{"compound": "VCr", "space_group": "Cmmm", "system": "(010) surface, 4.1 Å film", "method": "r2SCAN meta-GGA", "E_vac − EF [eV]": 4.86}
{"compound": "trigonal ZrNb2CN2", "space_group": "P-3m1", "system": "(10-10) surface plane, 8.2 Å thick layer", "method": "r2SCAN+SOC", "E_vac − EF [eV]": 4.04}
{"compound": "rhombohedral Ti4Ir2Co", "space_group": "R-3m", "system": "(10-11) surface plane, 10.9 Å thick layer", "method": "r2SCAN meta-GGA", "remark": "doubtful", "E_vac − EF [eV]": 3.60}
{"compound": "MgScCu2", "system": "thin (10-10)-oriented layer, about 11 Å thick, orientation given in the ordered crystal's axes, with gold in place of the outermost copper", "method": "DFT (PBEsol)", "E_vac − EF [eV]": 4.05}
{"compound": "HPbOI", "system": "P substituting for O in a sheet, 25% P", "method": "HSE06 hybrid DFT", "remark": "doubtful: the run may have ended in a false, metastable or unconverged electronic or spin state", "E_vac − EF [eV]": 4.84}
{"compound": "RuS (ruthenium monosulfide)", "system": "neutral V_Ru defect in a sheet, 36-atom supercell", "method": "vdW-DF3-opt2", "remark": "doubtful", "E_vac − EF [eV]": 4.90}
{"compound": "tetragonal YTi2Ru3", "space_group": "P4/mmm", "system": "(110) surface plane, 8.8 Å thick layer", "method": "DFT (PBEsol)", "E_vac − EF [eV]": 4.05}
{"compound": "Rb (rubidium)", "system": "thin (001)-oriented layer, ~11 Å thick, outermost Rb replaced by Cs", "method": "r2SCAN meta-GGA", "E_vac − EF [eV]": 2.03}
{"compound": "tetragonal Ta2NbWC4", "space_group": "P4mm", "system": "(110) surface plane, 11.1 Å thick layer", "method": "r2SCAN meta-GGA", "E_vac − EF [eV]": 3.78}
{"compound": "rhombohedral TaMo6", "space_group": "R-3", "system": "(11-20) surface plane, 17.6 Å thick layer", "method": "HSE12", "E_vac − EF [eV]": 4.24}
{"compound": "orthorhombic TaNbWSi6", "space_group": "Fmm2", "system": "(110) surface plane, 8.0 Å thick layer", "method": "HSE06 hybrid DFT", "E_vac − EF [eV]": 4.80}
{"compound": "ZrTi3Nb3", "system": "(001) film, about 15 Å thick (on the ordered crystal's own axes), with Ta for the outermost Zr", "method": "DFT (PBEsol)", "E_vac − EF [eV]": 3.83}
{"compound": "rhombohedral AgCu", "space_group": "R-3m", "system": "(11-20) surface plane, 8.3 Å thick layer", "method": "HSE06 hybrid DFT", "E_vac − EF [eV]": 4.07}
{"compound": "hexagonal ScCoGe", "space_group": "P-62m", "system": "(10-10) surface plane, 11.0 Å thick layer", "method": "HSE06 hybrid DFT", "E_vac − EF [eV]": 3.53}
{"compound": "NbPd2", "space_group": "I4/mmm", "system": "(100) surface, 6.7 Å film", "method": "DFT (PBEsol)", "E_vac − EF [eV]": 4.47}
{"compound": "Sc2Zn", "space_group": "Pnma", "system": "(100) surface, 12.3 Å film", "method": "r2SCAN meta-GGA", "E_vac − EF [eV]": 2.93}
{"compound": "tetragonal MnAuAg", "space_group": "I4mm", "system": "(110) surface plane, 11.7 Å thick layer", "method": "DFT (PBEsol)", "E_vac − EF [eV]": 4.71}
{"compound": "hexagonal Ca3Mg4", "space_group": "P63/m", "system": "(0001) surface plane, 13.6 Å thick layer", "method": "DFT-LDA", "E_vac − EF [eV]": 3.29}
{"compound": "Hf2Pt2InSb", "space_group": "I-42d", "system": "(110) surface, 6.7 Å film", "method": "r2SCAN meta-GGA", "E_vac − EF [eV]": 4.35}
{"compound": "tetragonal Ca4PtAu", "space_group": "P4/mmm", "system": "(101) surface plane, 12.1 Å thick layer", "method": "HSE06 hybrid DFT", "E_vac − EF [eV]": 2.79}
{"compound": "tetragonal TaNb2O6", "space_group": "P42/mnm", "system": "(001) surface plane, 17.5 Å thick layer", "method": "DFT (PBEsol)", "E_vac − EF [eV]": 3.32}
{"compound": "rhombohedral BaSrCuGe", "space_group": "R3m", "system": "(11-20) surface plane, 8.6 Å thick layer", "method": "r2SCAN meta-GGA", "E_vac − EF [eV]": 2.58}
{"compound": "ZnIn2S4", "space_group": "R3m", "system": "sheet, 1 layer", "method": "r2SCAN+D3(BJ)", "remark": "doubtful", "E_vac − EF [eV]": 4.08}
{"compound": "Au2Ga2Sn", "space_group": "P63/mmc", "system": "(0001) surface, 12.8 Å film", "method": "DFT (PBEsol)", "E_vac − EF [eV]": 4.21}